{"compound": "orthorhombic Ni3B(010)/c-BN(111)B", "method": "r2SCAN+rVV10", "remark": "this method failed a lab check: work of separation", "ideal work of separation (W_sep) [J/m²]": 3.89}
{"compound": "Ge0.125Si0.875/Ge0.5625Si0.4375 on a (001) Si0.9375Sn0.0625 substrate", "method": "HSE06 + SOC", "conduction band offset E_c(second layer) − E_c(first layer) [eV]": 0.295, "valence band offset E_v(first layer) − E_v(second layer) [eV]": -0.367, "calculated bandgap of the first layer [eV]": 0.956, "calculated bandgap of the second layer [eV]": 0.885}
{"compound": "Zn0.6875Mg0.3125S0.625Te0.375/Cd0.0625Mg0.9375S0.8125Se0.1875 on a (001) Zn0.6875Cd0.3125Se substrate", "method": "HSE06 + SOC", "conduction band offset E_c(second layer) − E_c(first layer) [eV]": 0.177, "valence band offset E_v(first layer) − E_v(second layer) [eV]": 1.422, "calculated bandgap of the first layer [eV]": 2.266, "calculated bandgap of the second layer [eV]": 3.865}
{"compound": "TiSi2(010) [Cmcm]/SiO2(001) [P41212] interface", "method": "r2SCAN+rVV10 with HSE06 band edges", "remark": "this method failed a lab check: a barrier's change between two metals on one substrate", "electron Schottky barrier [eV]": 2.65, "hole Schottky barrier [eV]": 4.91}